compound, space group, method, result, measured
TaBe2, Fd-3m, r2SCAN, density 9.59 g/cc; cohesive energy Ec 5.40 eV atom⁻¹; DOS at the Fermi level 0.412 per eV per atom, density = 8.95 g/cm³ (given as specific gravity)
YRh4Ge6, I-42m, r2SCAN, density 8.10 g/cc; E_compound − E_competing phases 33 meV/atom; cohesive energy Ec 5.07 eV atom⁻¹; DOS at the Fermi level 0.30 per eV per atom, -
hexagonal Ga2S3, P61, r2SCAN, density 3.56 g/cc; E_compound − E_competing phases -32 meV/atom; cohesive energy Ec 3.70 eV atom⁻¹, Ga2S3 (Cc): cohesive energy = 3.92 eV per atom (heats of formation); Ga2S3 (α): density = 3.65 g/cm³
Au5ZnGa, Cm, r2SCAN, density 15.83 g/cc; E_compound − E_competing phases 45 meV/atom; cohesive energy Ec 3.17 eV atom⁻¹; DOS at the Fermi level 0.25 per eV per atom, -
B2 ZrCo, Pm-3m, r2SCAN, density 7.54 g/cc; cohesive energy Ec 5.51 eV atom⁻¹; DOS at the Fermi level 0.52 per eV per atom, density = 7.7 g/cm³
WCoB, Pnma, r2SCAN, density 13.92 g/cc; E_compound − E_competing phases -16 meV/atom; cohesive energy Ec 6.67 eV atom⁻¹; DOS at the Fermi level 0.20 per eV per atom, density = 13.69 g/cm³
HfZr2Se6, P-3m1, r2SCAN+rVV10, density 6.04 g/cc; E_compound − E_competing phases 1 meV/atom; cohesive energy Ec 5.43 eV atom⁻¹, -
Ba2CdTe3, Pnma, r2SCAN, density 5.56 g/cc; E_compound − E_competing phases 9 meV/atom; cohesive energy Ec 3.58 eV atom⁻¹, -